* O-deficient, Fe-doped monoclinic Hf0.5Zr0.5O2 (P21/c), 12.5% of cation sites holding Fe and 3.12% of O sites empty for charge neutrality, zero pressure, one Hf14Zr14Fe4O62 SQS: r2SCAN+rVV10 (remark: not checked against measurements) E − E_Pca2_1 -36.8 meV per formula unit
* antipolar Pbca-HfO2 with 9.38% of the host cations replaced by barium and 4.69% of the oxygen sites left vacant to compensate, zero pressure, one Hf29Ba3O61 SQS: HSE06 on r2SCAN+rVV10 geometries (remark: not checked against measurements; a more distorted form of the stress-free polar phase is lower) E − E_Pca2_1 -38.6 meV per formula unit
* tetragonal (P42/nmc) Hf0.5Zr0.5O2 with N on 3.12% of the anion sites and compensating vacancies on 1.56% of the O sites, stress-free, one quasi-random Hf16Zr16O61N2 cell: DFT-r2SCAN (remark: the same calculation in r2SCAN+rVV10 missed its lab check) E − E_Pca2_1 33.3 meV per formula unit
* cobalt-doped tetragonal Hf0.5Zr0.5O2 (space group P42/nmc) with Co on 3.12% of its cation sites and compensating vacancies on 1.56% of its O sites, zero pressure, one Zr16Hf15CoO63 SQS: DFT (LDA) (remark: the same calculation in r2SCAN+rVV10 missed its lab check) E − E_Pca2_1 23.3 meV per formula unit
* Ti-doped monoclinic ZrO2 (P21/c) with 3.12% of cation sites substituted, zero pressure, one Zr31TiO64 SQS: DFT (LDA) (remark: not checked against measurements) E − E_Pca2_1 -41.3 meV per formula unit
* antipolar orthorhombic (Pbca) ZrO2 with Sr on 9.38% of the cation sites and compensating vacancies on 4.69% of the O sites, stress-free, one quasi-random Zr29Sr3O61 cell: DFT-PBEsol (remark: not checked against measurements) E − E_Pca2_1 -20.4 meV per formula unit
* 6.25 cat.% Y + 3.12 cat.% Ce co-doped tetragonal ZrO2 (P42/nmc) with compensating O vacancies on 1.56% of O sites, zero pressure, one Zr29Y2CeO63 SQS: r2SCAN+rVV10 (remark: this method missed its lab check) E − E_Pca2_1 -4.6 meV per formula unit
* antipolar orthorhombic (Pbca) ZrO2 with Gd on 3.12% of the cation sites and F on 1.56% of the anion sites, stress-free, one quasi-random Zr31GdO63F cell: HSE06 on r2SCAN+rVV10 geometries (remark: not checked against measurements) E − E_Pca2_1 -6.0 meV per formula unit